Task: estimate the DD-PBE0 on HSE06 geometries result for Y on a lattice site (Y_Ge) in Ge (at the measured lattice, charge 0, spin 1/2, about C3v symmetry, nucleus: Ge with 3 Ge at 2.51 to 2.52 Å and 1 Y at 3.58 Å, with the most spin) (remark: this charge is never the stable one; probably depends on the cell's size; sensitive to the k-mesh; the isotropic part lacks core polarization).
Answer: isotropic ⁷³Ge hyperfine constant -176 MHz and b(⁷³Ge) (hyperfine tensor with A∥ = a + 2b) -5.32 MHz